DFT results

1. orthorhombic aluminum antimonide (#36), Sbᵢ×, (112̄0)-oriented, in-plane biaxial strain of +0.5%, supercell size 32 atoms: DFT (LDA) (remark: doubtful) net spin moment of the cell 0.000 μB, largest spin moment on one atom 0.000 μB
2. trigonal ordered In₀.₅Ga₀.₅Se₀.₅Te₀.₅ (#156), P(Te) (next to 3 In), 25% P-doped: DFT-HSE06 (remark: doubtful: the step to a band edge, which was taken from another method's bands, may not hold here) computed gap between filled and empty levels 0.000 eV
3. tetragonal Al₂Ru (#139), (110) face, 17.8 Å thin film: DFT-r2SCAN mean distance to the nearest neighbour 2.554 Å, distance between the film's outermost nuclei 15.54 Å, shortest distance between two atoms 2.501 Å
4. ferroelectric lithium tantalate, (112̄0) face, 10.3 Å thin film: PBE0@PBE electron affinity 2.4 eV